First-principles data

1. Zr4N (Cmmm): r2SCAN+rVV10 heat of formation -0.83 eV atom⁻¹